Computed values

Within DFT (r2SCAN), a Ga atom (neighbours O at 1.83, 1.84 and 1.94 Å; H at 1.54 Å; nearest metal Ga at 2.91 Å; 1.54 Å from the defect) at interstitial H (charge -1; as H on metal; nearest metals Ga at 1.5 Å, Ga at 2.6 Å, Ga at 3.4 Å, Ga at 3.4 Å and Ga at 3.5 Å) in glassy Ga₂O₃ (remark: such values missed their lab check; a learned potential made the glass; usually not the lowest form at this charge) is found to have a ⁷¹Ga quadrupole coupling constant (C_Q) of -25.3 MHz and an EFG asymmetry parameter η of 0.76.

A surface Zr atom (bonded to 6 O, and to I of the adsorbate; 1.6 Å below the adsorbate-free surface's top heavy atom) beside intact adsorbed EtI on hydroxylated monoclinic ZrO₂ (-111) facet with 4.5 μ-OH groups per nm² (coverage 0.75 per nm²) was studied in r2SCAN+rVV10, where its shortest Zr–O bond equals 2.01 Å, its longest Zr-O bond distance equals 2.32 Å and its distance from surface Zr to the bonded I atom of the adsorbate equals 3.24 Å.

Within r2SCAN ΔSCF, Bi_Si-Se_Si in silicon (charge +1, atom: Se with 3 Si at 2.41 Å and 1 Bi at 3.21 Å, part of the defect) (remark: such values missed their lab check, which had only other elements; one k-point can split like atoms by about 0.3 eV) is found to have an initial-state Se 3d binding-energy shift with respect to the Se_Si defect with charge 0 of -0.03 eV.

the reaction Rh(Me-amd)(CO)2* → Rh(CO)2* + Me-amd* on Rh(111) precovered with 10.2 H per nm² (1.57 nm² cell, Me-amd: N,N'-dimethylacetamidinate) was studied in harmonic transition-state theory on RPBE//rev-vdW-DF2 (remark: a ligand is bound by another atom than usual; the barrier may be far too high, as the path may not begin at the reactant's lowest pose; DFT didn't follow the whole path; may be too fast, as any rise to the separated fragments isn't counted), where its log10 of the rate constant of the forward reaction in s⁻¹ at 200 °C equals 7.1, its log10 of the rate constant of the forward reaction in s⁻¹ at 300 °C equals 8.0 and its log10 of the rate constant of the forward reaction in s⁻¹ at 400 °C equals 8.7.

A Ga atom (bonded to 5 O; 3.98 Å from the defect) at an O vacancy (charge +2; the missing O was bonded to 4 In; nearest metals In at 2.2 Å, In at 2.3 Å, In at 2.3 Å, In at 2.5 Å and In at 3.6 Å) in amorphous In-Ga oxide (In:Ga = 2:1) was studied in DFT (r2SCAN) (remark: such values missed their lab check; a learned potential made the glass), where its ⁷¹Ga quadrupole coupling constant (C_Q) equals 9.5 MHz and its EFG asymmetry parameter η equals 0.42.

An O atom (bonded to 1 Si at 1.68 Å and 2 In at 2.11 to 2.29 Å; 2.8 Å from the defect's centre; 0.3 Å into the amorphous SiO2 from the interface) at an O vacancy with added Cl (charge +1; 1.5 Å into the amorphous InGaZnO4 from the interface) in a stack of bilayer of a-SiO₂ on top of a-InGaZnO₄ was studied in r2SCAN ΔSCF on HSE06 geometries (remark: atoms' shifts narrowly missed their lab check; one small model of the interface; includes this model's interface dipole), where its core-level shift (CLS) of O 1s from its mean binding energy inside the pristine (defect-free) amorphous InGaZnO₄ equals 1.90 eV.

gaseous Pt(CO)3(SMe2)⁺ (doublet, cation of: tricarbonyl(dimethyl sulfide)platinum) was studied in ωB97X-D3(BJ), where its zero-point energy E_ZP equals 2.764 eV.

TaF₅ on clean monoclinic HfO₂(-111) (coverage 0.76 per nm², intact) was studied in r2SCAN+rVV10 (remark: at best metastable, as a reacted form is lower in r2SCAN+rVV10), where its d_min(F_ads-Hf_surf) equals 2.15 Å, its d_min(Ta_ads-O_surf) equals 1.90 Å and its largest Δd(Ta-F) on adsorption equals 0.230 Å.

Within r2SCAN+rVV10, polar orthorhombic (Pca21) HfO2 with Ti on 6.25% of the cation sites ((001) film at +1% biaxial strain, one quasi-random Hf30Ti2O64 cell, uniform polarization reversal through the tetragonal structure) (remark: not checked against measurements; the tetragonal structure is no minimum here, so the path may pass by others) is found to have an energy of the switched state referenced to the as-built state, dopants staying on the same sites of 2.1 meV per formula unit and a P_s = ΔP/2 along the c axis of 49.4 μC/cm².

Within optB88-vdW//rev-vdW-DF2, Ru(CH2CHCHCH2)(PhEt) adsorbed on Ru(0001) precovered with 7.5 CO per nm² (1.59 nm² cell, PhEt: ethylbenzene) (remark: the same calculation in rev-vdW-DF2 missed its lab check on clean surfaces; an adsorbate's ring lies on the surface, and has nearly left its metal; an adsorbed state may be short-lived; a bond is so stretched that an adsorbate may be little more than its pieces) is found to have a ΔE_ads relative to the clean surface (positive = weaker adsorption) of 1.51 eV.

Within r2SCAN+rVV10, a Si dangling bond (backed by two C and one O) near the interface of SiO2 on 3C-SiC(001) (0.8 Å into the 3C-SiC from interface 1, total charge 0, reaction: Si• + H2O → Si-OH + H) (remark: one path at one site in one model; the bonds that change differ from those named; the products have a lower arrangement; not checked against measurements) is found to have an energy of the reaction-path end point relative to the neutral dangling bond and H₂O at infinite separation of 1.14 eV.

[M − C3H7]⁺ formation by electron-impact dissociative ionization of gas-phase M = Sc(i-C3H7)Cl₂, e⁻ + M → ScCl₂⁺ + •CH(CH3)2 + 2 e⁻ was studied in PBE0-D3(BJ)//ωB97X-D3(BJ) (remark: not checked against measurements), where its thermochemical onset at 0 K equals 9.71 eV.

Within hybrid DFT (HSE06), a regular Si-Si bond with added H and F near the interface of nitrided SiO2 on Si(001) (1.2 Å into the Si from interface 1) (remark: one site in one model) is found to have a total spin moment in charge state 0 of 0.00 μ_B.

Within B3LYP-D4/C-PCM with no outer waters, the uncharged aqueous species [V(C₆H₅O₇)(H₂O)₃] (octahedral, triplet, ligand bound by 1 alcohol O and 2 carboxyl O, protonated at carboxyl O; ligand, in any protonation state: citrate) is found to have a length of the V–O bond to the ligand's alcohol group of 1.865 Å, a V–O(carboxy) bond length, shortest of 1.973 Å, a largest distance from V to a coordinated carboxyl O atom of 2.017 Å, a shortest V–O(aqua) bond length of 2.077 Å and a maximum V–O(water) bond length of 2.131 Å.

the reaction CH2C(CH)CH2* → CH2CCH* + CH2* on Al-terminated Ni2Al3(10-11) was studied in rev-vdW-DF2 (remark: not checked against measurements), where its reaction energy with each species adsorbed separately equals -0.02 eV.

Within G0W0@ωB97X-D3(BJ)//ωB97X-D3(BJ), gaseous WCp(NO) (name: (cyclopentadienyl)(nitrosyl)tungsten) (remark: not checked against measurements; a ground state's spin is unsure; spin-contaminated) is found to have an ionisation energy of occupied level 19, counted from the highest, degenerate levels grouped of 20.1 eV, an ionisation energy of occupied level 20, counted from the highest, degenerate levels grouped of 20.5 eV, an ionisation energy of occupied level 21, counted from the highest, degenerate levels grouped of 23.2 eV, an ionisation energy of occupied level 22, counted from the highest, degenerate levels grouped of 27.6 eV and an ionisation energy of occupied level 23, counted from the highest, degenerate levels grouped of 32.9 eV.

Within DD-RSH-CAM, Se_O in paratellurite (tellurium dioxide) (remark: not converged with the cell's size; the host's gap may be too wide) is found to have an E(+2/+4) - E_VBM of 1.57 eV and an E_CBM - E(+2/+4) of 3.40 eV.

the gas-phase ligand exchange ZnCl₂ + CH₃CH(CH₃)OH → Zn(CH₃CH(CH₃)O)Cl + HCl was studied in ωB97X-D3(BJ), where its length of the reacting Zn–Cl bond in the first reactant equals 2.08 Å, its Mayer bond order of the reacting Zn-Cl bond in the first reactant equals 1.10, its atomic charge of Zn in the first reactant from Hirshfeld population analysis equals 0.56 e, its length of the hydrogen–oxygen bond that reacts in the second reactant equals 0.96 Å and its MBO(H–O) for the reacting bond in the second reactant equals 0.98.

Within r2SCAN ΔSCF, Hg_Ge in tetragonal germania (charge -2, atom: Ge with 6 O at 1.80 to 1.94 Å, 2.9 Å from the defect) (remark: such values missed their lab check) is found to have a ΔBE(Ge 2p) vs. defect-free bulk of -0.96 eV, an initial-state component of the germanium 2p XPS chemical shift, referenced to the defect-free host of -0.98 eV and a core-hole screening component of the germanium 2p XPS chemical shift vs. the defect-free crystal of 0.02 eV.

Within DFT (r2SCAN), As on O's site in rutile SnO2 (P42/mnm) (charge +5, As relaxed off the site, like an interstitial beside a vacancy) (remark: its structure depends on the supercell's size) is found to have an arsenic–tin separation (3rd closest Sn atom neighbouring As or its initial position) of 3.48 Å, an As–Sn stretching force constant for the 3rd nearest Sn among the neighbors of As and of its initial site of 2.2 eV/Å², an arsenic–oxygen separation for the 4th closest O in the combined coordination environment of As and its unrelaxed site of 3.64 Å and an As–O bond-stretching force constant (4th closest O atom among the neighbours of As and of its original site) of -0.3 eV/Å².

the third transition state in the aqueous cleavage of the Si-O bond of SiF₃-OSi(OH)₃ (a cluster model of SiO₂) by H₂O₂, with the O-O bond of H₂O₂ kept intact (3 further explicit waters, etchant at 1 mol/L, associative path; at this point: H transfer) was studied in ωB97M-V/SMD//B3LYP-D4, where its Si-O Wiberg bond order (bond to the leaving group) equals 0.42, its partial charge on the central Si from IAO population analysis equals 1.95 e and its IAO charge on the leaving O equals -0.92 e.

Within r2SCAN+rVV10, the band of the symmetric Si-C stretch of CH3 bonded to Si (mixed with the motion of the slab's own bonds; symmetric Si-O stretch of O bonded to two Si; one mode per cell) at the reacting site after the step O-H* + SiMe3(OEt) → O-SiMe2(OEt)* + CH4 on OH-terminated α-cristobalite SiO₂(101) with 4.9 single Si-OH groups per nm² (1.6 nm² cell) (remark: the product may have lower forms) is found to have a mean internuclear distance r of the bonds taking part in the stretch of 1.847 Å and a Cartesian force constant of the bonded pair projected onto the bond axis of 16.1 eV/Å².

In-substituted wurtzite GaN (16.7% cation-site substitution) ((0001) film at -3% biaxial strain, one quasi-random Ga40In8N48 cell, lowest unconstrained path found for polarization reversal in 48 formula units) was studied in HSE06 on r2SCAN+rVV10 geometries (remark: not checked against measurements), where its ferroelectric switching barrier equals 124.4 meV per formula unit.

Within LAK on r2SCAN geometries, an O atom (bonded to 1 Ga and 3 Zn at 1.87 to 2.18 Å) (the higher in coupling of 2 such) in amorphous gallium-zinc oxide (1:2 Ga:Zn) (defect-free, quenched sample 4) (remark: such values missed their lab check; a learned potential made the glass) is found to have a ¹⁷O quadrupolar coupling constant C_Q of 2.20 MHz.

Within harmonic transition-state theory on optB88-vdW//rev-vdW-DF2, the Al(C₂H₅)₃* → Al(C₂H₅)₂* + C₂H₅* step on a mixed Al/Ir-terminated IrAl(110) slab carrying 6.8 co-adsorbed Cl per nm² (1.02 nm² cell) (remark: the same calculation in rev-vdW-DF2 missed its lab check on clean surfaces' barriers; an adsorbed state may be short-lived; it may split as it lands; the saddle is mainly another motion than the bond's breaking; may be too fast, as any rise to the separated fragments isn't counted) is found to have a log10 of the rate constant of the forward reaction in s⁻¹ at 200 °C of 9.0, a log10 of the rate constant of the forward reaction in s⁻¹ at 300 °C of 9.6 and a log10 of the rate constant of the forward reaction in s⁻¹ at 400 °C of 10.0.

Within detailed balance with unit sticking on optB88-vdW//rev-vdW-DF2, SiH₄ adsorbed on the (131) surface of C54-phase TiSi₂ with mixed Si/Ti termination (lattice parameters a < b < c) (remark: the same calculation in rev-vdW-DF2 missed its lab check on binding energies; some starts fell apart, so it may be short-lived) is found to have a log10 k_des(200 °C) in s⁻¹ of 5.5, a log10 k_des(300 °C) in s⁻¹ of 7.3 and a log10 k_des(400 °C) in s⁻¹ of 8.5.

aqueous F⁻ attack on cluster-modeled low-k organosilicate (Si(CH₃)₂(OH)-OSi(OH)₃) with Si-O bond rupture (3 further explicit waters, etchant at 1 mol/L, associative path) was studied in ωB97M-V/C-PCM//B3LYP-D4 (remark: this method missed its lab check), where its Gibbs free energy of association of the separated reactants into the reactant complex at 25 °C equals -4.3 kJ/mol, its ΔG(separated reactants → intermediate adduct) at 25 °C equals 42.7 kJ/mol, its Gibbs free energy of TS2 (Si–O bond cleavage) relative to the separated reactants at 25 °C equals 67.3 kJ/mol and its product-complex free energy at 25 °C, referenced to the free reactants equals 23.4 kJ/mol.

Within DD-r2SCAN, Al_Si-Ti_Hf in hafnon (hafnium silicate) (in its lowest form at each charge) (remark: not checked against measurements) is found to have an E(-1/0) - E_VBM of 1.51 eV, a pressure coefficient of ε(0/-1) − E_V of -3 meV/GPa and a pressure coefficient of the depth of the (0/-1) charge transition level below the conduction band edge of 27 meV/GPa.

interstitial O in the subsurface of Si/Ti-terminated TiSi(210) (axes b < c < a, the most weakly bound atom of an adsorbed layer of 5.1 O atoms/nm² (5 per cell), with the others left on the surface, most stable site up to 2.15 Å deep) was studied in rev-vdW-DF2, where its lowest of the three vibrational frequencies of O (host atoms fixed) equals 390 1/cm, its O vibrational frequency (second highest of three modes, frozen lattice) equals 444 1/cm and its largest of the three oxygen vibration frequencies in the rigid-lattice approximation equals 520 1/cm.

Within hybrid DFT (HSE06), substitutional chlorine on the selenium sublattice of a suspended 2H-WSe₂ monolayer at 2% compressive biaxial strain (remark: such sites, shapes and spins missed their lab check) is found to have a μ_spin, net, at charge -1 of 0.0 μ_B, a nearest-neighbor Cl–W distance in charge state -1 of 2.56 Å and a Bader net charge on chlorine in charge state -1 of -0.58 e.

Within r2SCAN on HSE06 geometries, Hf_Al-v_O in alpha-aluminum oxide (charge 0, spin 1/2, about C1 symmetry) is found to have a sum of Al atomic spin populations of 0.24 electrons, a sum of Hf atomic spin populations of 0.52 electrons and a sum of O atomic spin populations of 0.24 electrons.

the aqueous cleavage of the Si-H bond of SiH3-H by HF2⁻ with NH4⁺ (3 further explicit waters, etchant at 1 mol/L, its parts already together, associative path) was studied in r2SCAN-D4/SMD//B3LYP-D4 (remark: this method missed its lab check), where its Gibbs free energy of association of the separated reactants into the reactant complex at 25 °C equals 23.2 kJ/mol, its Gibbs free energy of the first transition state (Si-F bond formation and 2 H transfers) relative to the separated reactants at 25 °C equals 67.1 kJ/mol, its ΔG(separated reactants → intermediate adduct) at 25 °C equals 61.1 kJ/mol, its Gibbs free energy of TS2 (Si–H bond cleavage with H transfer) relative to the separated reactants at 25 °C equals 61.2 kJ/mol and its product-complex free energy at 25 °C, referenced to the free reactants equals -54.8 kJ/mol.